r2SCAN run on amorphous gallium-zinc oxide (1:5 Ga:Zn), O atom (bonded to 4 Zn; 3.28 Å from the defect) at an O vacancy (charge +2; the missing O was bonded to 1 Ga and 3 Zn; nearest metals Ga at 2.0 Å, Zn at 2.1 Å, Zn at 2.6 Å, Zn at 2.7 Å and Ga at 3.2 Å) (remark: such values missed their lab check; a learned potential made the glass) finished: ¹⁷O quadrupole coupling constant (C_Q) = -2.20 MHz, electric field gradient asymmetry parameter = 0.89
HSE06 on r2SCAN geometries run on amorphous indium-gallium oxide (1:5 In:Ga), O atom (bonded to 1 In and 2 Ga; 3.11 Å from the defect) at an O vacancy holding one H (charge -1; as H on metal; the missing O was bonded to 1 In and 2 Ga; nearest metals Ga at 1.6 Å, Ga at 2.0 Å, In at 2.2 Å, Ga at 3.3 Å and Ga at 3.3 Å) (remark: such values missed their lab check; a learned potential made the glass; metals trap two of the electrons, and in HSE06 such forms are almost never as stable as charge +1) finished: ¹⁷O quadrupole coupling constant (C_Q) = -5.46 MHz
PBEsol run on cubic nickel disilicide (NiSi2) (Fm-3m), Al randomly substituted for Si, 9% of Si sites, equivalent to 5.8 per 100 total lattice sites finished: D_calc = 4.85 g/cm³, relative volume difference from the pristine crystal with the same number of sites (uncertain by 0.5 percentage points or more) = 0.1 %
HSE06 run on Si2N2O (Cmc21), B on Si's site next to B on Si's site, charge -1, spin 1/2, about C1 symmetry, nucleus: O with 1 B at 1.47 Å and 1 Si at 1.61 Å, 2.51 Å from the atom with the most spin finished: N_p↑ − N_p↓ in the atom's PAW sphere = 0.022 electrons
rev-vdW-DF2//r2SCAN+rVV10 run on (001) surface of SnF4, reaction Sn(dmae)3* + F* → Sn vacancy + SnF(dmae)3(g) (dmae = 2-dimethylaminoethoxide) at a top Sn atom (originally bonded to 6 F), 1.65 nm² supercell (remark: not checked against measurements; a state may be metastable; crowded by its periodic images) finished: energy required for desorption of the etch product = 4.75 eV
r2SCAN run on GaAlAs2 (space group P-4m2) in which C replaces 3.12% of the Ga atoms (3.4×10²⁰ cm⁻³), non-SOC calculation, ordered alloy host at its undoped r2SCAN lattice constants, periodic neutral impurity array (remark: not checked against measurements) finished: ΔE of the fourth-lowest split CBM level relative to the undoped CBM = 0.267 eV, spectral weight of the fourth-lowest split conduction-band-edge level = 12 %
r2SCAN+rVV10 run on tetragonal (P42/nmc) Hf0.5Zr0.5O2 with Tm on 12.5% of the cation sites and compensating vacancies on 3.12% of the O sites, stress-free, one quasi-random Hf14Zr14Tm4O62 cell finished: effective coordination number of oxygen = 3.5, mean O bond length = 2.166 angstrom
HSE06 run on ordered Hf0.5Zr0.5O2 (Pc), defect pair of aluminum replacing zirconium and tantalum replacing hafnium, polar orthorhombic phase, Hf and Zr in alternate (001) planes, charge +1, spin 1/2, about C1 symmetry, nucleus: Zr with 7 O at 2.04 to 2.48 Å, 2.48 Å from the atom with the most spin (remark: hardly checked against measurements for such a metal; a lower, rearranged state exists; the isotropic part lacks core polarization) finished: axial hyperfine parameter b of ⁹¹Zr (defined by A∥ = a + 2b) = -0.28 MHz
DD-PBE0 on HSE06 geometries run on gallium monoarsenide (GaAs), defect pair of sulfur replacing arsenic and hydrogen in an interstitial position, charge +1, spin 1/2, about C3v symmetry, nucleus: As with 4 Ga at 2.42 to 2.45 Å, 4.57 Å from the atom with the most spin, mean of 3 alike (remark: this charge is never the stable one; the isotropic part lacks core polarization) finished: isotropic hyperfine coupling to arsenic-75 = 19.0 MHz, ⁷⁵As dipolar hyperfine coupling A_dip (A∥ = A_iso + 2A_dip) = 14.3 MHz
RPBE run on Zr at the coincidence interface of Mo(110) with Si-terminated 3C-SiC(111), one solute atom per 0.84 nm², matched at 6:5 surface cells, rotated by 19.5°, SiC strained by 2.3% and 0.2% (remark: the same calculation in r2SCAN missed its lab check; an idealized interface, with no sites tried inside the SiC; includes a transfer of charge that parted faces wouldn't have) finished: Rice-Wang change in cleavage work per impurity atom (negative when embrittling), impurity left on the SiC side of the cleaved interface = 0.62 eV
scalar-relativistic ωB97M-V run on pair of neutral Re and Os atoms in vacuum, head-on approach along the lowest potential curve found, at the stated c.m. energy (remark: not checked against measurements; lacks spin-orbit coupling, which matters here) finished: minimum interatomic separation R_min in a collision at 1 eV = 1.774 angstrom, minimum interatomic separation R_min in a collision at 3 eV = 1.706 angstrom, minimum interatomic separation R_min in a collision at 10 eV = 1.586 angstrom, minimum interatomic separation R_min in a collision at 30 eV = 1.422 angstrom, minimum interatomic separation R_min in a collision at 100 eV = 1.205 angstrom
LAK on r2SCAN+rVV10 geometries run on 2H-stacked MoSe2 (P63/mmc) in which antimony substitutes for 2.08% of the selenium atoms (impurity density 6.7×10²⁰ cm⁻³), periodically doped bulk layered solid, neutral dopants, cell held at the pristine r2SCAN+rVV10 size and shape, no spin-orbit interaction (remark: the same calculation in HSE06 missed its lab check) finished: hole optical effective mass along c from the rigid bands of the pristine host at equal carrier density = 1.26 m₀, m_opt,⊥c of the pristine host under rigid-band hole doping to the same carrier concentration = 0.896 m₀